compound  space group  case  theory  remark  result
cubic Y2O3  #206  hafnium substitutional on yttrium, Y site with 6 O ligands, mean bond length 2.28 Å, net spin moment 1 μB when the charge is 0 and 0 μB when it is -1, metastable geometry at charge 0  HSE06 hybrid DFT  -  charge-state transition level (0/-1) referenced to the VBM 5.33 eV; charge-state transition level (0/-1) under the CBM 0.32 eV
ordered Sc0.125Al0.875N  #8  tungsten interstitial, atomically ordered alloy  HSE06 hybrid DFT  a lower state may be missing; spin-orbit coupling matters here, and is left out; less sure for a partly filled d or f shell; the host's gap may be too narrow; this method missed its lab check  charge-state transition level (0/-2) referenced to the VBM 4.77 eV; charge-state transition level (0/-2) under the CBM 0.58 eV
sinoite (Si2N2O)  -  fluorine substitutional on oxygen, N↑ − N↓ equivalent to 1 μB at q = 0 and 0 μB at q = -1, higher-lying local minimum at q = -1  DD-r2SCAN  one charge is never the lowest (negative U)  charge-state transition level (0/-1) referenced to the VBM 5.60 eV; charge-state transition level (0/-1) under the CBM 2.44 eV
ordered Ga0.25Al0.75P  #215  strontium substitutional on gallium, atomically ordered alloy  DD-RSH-CAM  this method missed its lab check  charge-state transition level (+1/0) referenced to the VBM 0.25 eV; charge-state transition level (+1/0) under the CBM 2.21 eV; charge-state transition level (0/-1) referenced to the VBM 0.79 eV; charge-state transition level (0/-1) under the CBM 1.67 eV
Al2SbAs  P-4m2  interstitial N, an ordered alloy  DD-RSH-CAM  a lower state may be missing; spin-orbit coupling matters here, and is left out; this method missed its lab check  charge-state transition level (+1/0) referenced to the VBM 0.41 eV; charge-state transition level (+1/0) under the CBM 1.01 eV; charge-state transition level (0/-2) referenced to the VBM 0.98 eV; charge-state transition level (0/-2) under the CBM 0.45 eV; charge-state transition level (-2/-3) referenced to the VBM 1.05 eV; charge-state transition level (-2/-3) under the CBM 0.37 eV
Al8SbAs7  F-43m  interstitial H, an ordered alloy  r2SCAN with HSE06 band edges  a lower state may be missing  charge-state transition level (+1/-1) referenced to the VBM 0.68 eV; charge-state transition level (+1/-1) under the CBM 0.97 eV
alpha-AlF3  #167  argon interstitial  r2SCAN with HSE06 band edges  a lower state may be missing; the carriers may be the host's own; a charge may not be stable; the host's gap may be too narrow  charge-state transition level (+1/0) referenced to the VBM 1.46 eV; charge-state transition level (+1/0) under the CBM 9.06 eV
HfZrO4  Pc  La on Zr's site next to Sc on Hf's site, an ordered alloy, in its lowest form at each charge  HSE06 hybrid DFT  the pair may not be bound; its two charges lie on unlike sites or axes; not checked against measurements  charge-state transition level (0/-2) referenced to the VBM 1.29 eV; pressure dependence of the (0/-2) level above EV, d(ET − EV)/dP 5 meV/GPa; pressure coefficient of EC − ε(0/-2) 6 meV/GPa
InAl3As4  P-43m  Pb on In's site, an ordered alloy  G₀W₀@r2SCAN + r2SCAN relaxation energies  spin-orbit coupling matters here, and is left out; not converged with the cell's size; not checked against measurements  charge-state transition level (+1/0) referenced to the VBM 1.60 eV; charge-state transition level (0/-1) referenced to the VBM 2.00 eV
α-quartz GeO2  P3121  vacancy of Ge, net spin 0 μB at charge -2 and 1 μB at charge -3, in a metastable form at charge -2  r2SCAN meta-GGA  one charge is never the lowest (negative U); an unsure charge correction; this method missed its lab check  charge-state transition level (-2/-3) referenced to the VBM 3.80 eV; charge-state transition level (-2/-3) under the CBM 0.42 eV
orthorhombic Ta3N5  -  platinum interstitial  r2SCAN with HSE06 band edges  a lower state may be missing; spin-orbit coupling matters here, and is left out; less sure for a partly filled d or f shell; a charge may not be stable  charge-state transition level (+4/+2) referenced to the VBM 0.10 eV; charge-state transition level (+4/+2) under the CBM 2.17 eV
YAG (Y3Al5O12)  -  potassium substitutional on yttrium  HSE06 hybrid DFT  the host's gap may be too narrow  charge-state transition level (+1/0) referenced to the VBM 0.57 eV; charge-state transition level (+1/0) under the CBM 5.71 eV; charge-state transition level (0/-1) referenced to the VBM 1.10 eV; charge-state transition level (0/-1) under the CBM 5.18 eV; charge-state transition level (-1/-2) referenced to the VBM 1.41 eV; charge-state transition level (-1/-2) under the CBM 4.87 eV
rhombohedral Bi2Se3  #166  zirconium substitutional on bismuth  DD-RSH-CAM + a hydrogenic model with r2SCAN's band mass  spin-orbit coupling matters here, and is left out; less sure for a partly filled d or f shell; this method missed its lab check  charge-state transition level (+1/0) referenced to the VBM 0.75 eV; charge-state transition level (+1/0) under the CBM 0.00 eV
fluorite CaF2  -  chlorine interstitial  DD-RSH-CAM  a lower state may be missing; the guest may have taken a host atom's site; the carriers may be the host's own; a charge may not be stable; the host's gap may be too wide; this method missed its lab check  charge-state transition level (+3/+1) referenced to the VBM 3.38 eV; charge-state transition level (+3/+1) under the CBM 9.96 eV
bixbyite La2O3  -  lead substitutional on lanthanum, Wyckoff 8a site, 6-fold coordinated by O, mean neighbour distance 2.45 Å  HSE06 hybrid DFT  spin-orbit coupling matters here, and is left out; r2SCAN misplaces the host's 4f levels; the host's gap may be too narrow; this method missed its lab check  charge-state transition level (+1/-1) referenced to the VBM 2.03 eV; charge-state transition level (+1/-1) under the CBM 2.92 eV
β-Ga2O3  -  lithium substitutional on gallium paired with an oxygen monovacancy, Ga site with 4 O neighbours at a mean 1.84 Å and O site with 3 Ga neighbours at a mean 1.91 Å, magnetic moment 1 μ_B at q = +1 and 0 μ_B at q = 0  r2SCAN meta-GGA  this method missed its lab check  charge-state transition level (+1/0) referenced to the VBM 0.24 eV; charge-state transition level (+1/0) under the CBM 2.78 eV